Simulation summary

DFT-r2SCAN run on Y6RuO12 (R-3) finished: D_calc = 5.37 g/cm^3, decomposition energy (negative if stable) = 14 meV per atom, cohesive energy per atom = 6.69 eV per atom
r²SCAN+rVV10 run on FeCo4Al (C2/m) finished: D_calc = 7.81 g/cm^3, decomposition energy (negative if stable) = 62 meV per atom, cohesive energy per atom = 4.96 eV per atom, total density of states (TDOS) at EF = 0.73 per eV per atom
DFT-r2SCAN run on KNdCdTe3 (Cmcm) finished: D_calc = 5.16 g/cm^3, decomposition energy (negative if stable) = 24 meV per atom
r²SCAN+U run on brannerite-type manganese(II) metavanadate (C2/m) finished: D_calc = 4.13 g/cm^3, decomposition energy (negative if stable) = -16 meV per atom
DFT-r2SCAN run on Sr7SnSb2O2 (I4/mmm), nonmagnetic calculation finished: D_calc = 4.77 g/cm^3, cohesive energy per atom = 3.98 eV per atom
DFT-r2SCAN run on PtTe5 (P21/m) finished: D_calc = 7.56 g/cm^3, cohesive energy per atom = 3.01 eV per atom, total density of states (TDOS) at EF = 0.174 per eV per atom
DFT-r2SCAN run on Ta5W5Mo2 (C2/m) finished: D_calc = 16.80 g/cm^3, decomposition energy (negative if stable) = 28 meV per atom, cohesive energy per atom = 7.69 eV per atom, total density of states (TDOS) at EF = 0.51 per eV per atom
DFT-PBEsol run on B2 CoGa finished: D_calc = 9.33 g/cm^3, decomposition energy (negative if stable) = -13 meV per atom, total density of states (TDOS) at EF = 0.61 per eV per atom
DFT-r2SCAN run on Ca4Ta2O9 (P-3c1) finished: D_calc = 5.49 g/cm^3, decomposition energy (negative if stable) = 16 meV per atom, cohesive energy per atom = 6.63 eV per atom
DFT-r2SCAN run on MgNi5Be4 (P4/mmm) finished: D_calc = 6.11 g/cm^3, decomposition energy (negative if stable) = 24 meV per atom, cohesive energy per atom = 4.39 eV per atom, total density of states (TDOS) at EF = 0.30 per eV per atom
DFT-r2SCAN run on BaPtSb (P-6m2) finished: D_calc = 8.42 g/cm^3, decomposition energy (negative if stable) = -65 meV per atom, cohesive energy per atom = 4.50 eV per atom, total density of states (TDOS) at EF = 0.60 per eV per atom
DFT-r2SCAN run on Zr6ON2 (P4_2/mnm) finished: D_calc = 6.78 g/cm^3, cohesive energy per atom = 6.75 eV per atom, total density of states (TDOS) at EF = 0.37 per eV per atom
DFT-r2SCAN run on Ti3Sn7O20 (Cmmm) finished: D_calc = 6.18 g/cm^3, decomposition energy (negative if stable) = 30 meV per atom, cohesive energy per atom = 5.37 eV per atom
DFT-r2SCAN run on Zr2MnB2 (P4/mbm) finished: D_calc = 6.41 g/cm^3, decomposition energy (negative if stable) = 134 meV per atom, cohesive energy per atom = 5.95 eV per atom, total density of states (TDOS) at EF = 0.70 per eV per atom
DFT-r2SCAN run on AgAuS2 (C2/m) finished: D_calc = 7.26 g/cm^3, decomposition energy (negative if stable) = -3 meV per atom, cohesive energy per atom = 3.17 eV per atom
r²SCAN+rVV10 run on Cu(NH3)Cl (I2_13) finished: D_calc = 2.74 g/cm^3, decomposition energy (negative if stable) = 49 meV per atom, cohesive energy per atom = 3.40 eV per atom
r²SCAN+rVV10 run on defect chalcopyrite HgAl2S4 finished: D_calc = 4.07 g/cm^3, decomposition energy (negative if stable) = -17 meV per atom, cohesive energy per atom = 3.92 eV per atom [experiment: density = 4.11 g/cm³ (tetragonal, chalcopyrite type, X-ray density)]
optB86b-vdW run on PmHCl2 (R3m) finished: D_calc = 4.31 g/cm^3, decomposition energy (negative if stable) = -23 meV per atom
DFT-r2SCAN run on Ba8ZrNb19O36 (P4/mmm) finished: D_calc = 6.82 g/cm^3, decomposition energy (negative if stable) = 2 meV per atom, cohesive energy per atom = 6.70 eV per atom, total density of states (TDOS) at EF = 0.14 per eV per atom
DFT-r2SCAN run on B2 nickel monoaluminide finished: D_calc = 6.06 g/cm^3, decomposition energy (negative if stable) = -57 meV per atom, cohesive energy per atom = 4.80 eV per atom, total density of states (TDOS) at EF = 0.39 per eV per atom [experiment: density = 5.86 g/cm³]
r²SCAN+U run on SrBiFeTiO6 (R3) finished: D_calc = 6.65 g/cm^3, decomposition energy (negative if stable) = 21 meV per atom
DFT-r2SCAN run on Nb2NiSi2 (P4/mbm) finished: D_calc = 6.97 g/cm^3, decomposition energy (negative if stable) = 207 meV per atom, cohesive energy per atom = 5.93 eV per atom, total density of states (TDOS) at EF = 0.52 per eV per atom
DFT-r2SCAN run on Ni3Pt2B2 (C2/m) finished: D_calc = 13.33 g/cm^3, decomposition energy (negative if stable) = 35 meV per atom, cohesive energy per atom = 5.62 eV per atom, total density of states (TDOS) at EF = 0.42 per eV per atom
DFT-r2SCAN run on BiCrTeO6 (P-31c) finished: D_calc = 6.96 g/cm^3, decomposition energy (negative if stable) = -17 meV per atom, cohesive energy per atom = 4.38 eV per atom